{"formula": "amorphous InGaZnO4 of low density (5.53 g/cm³)", "case": "Zn atom (bonded to 4 O; 2.56 Å from the defect) at interstitial H (charge +1; as a hydroxyl; nearest metals Ga at 2.3 Å, Zn at 2.6 Å, Zn at 2.7 Å, Ga at 2.9 Å and In at 3.1 Å)", "xc": "LAK on r2SCAN geometries", "remark": "such values missed their lab check; a learned potential made the glass", "quadrupole coupling C_Q of ⁶⁷Zn [MHz]": 27.6}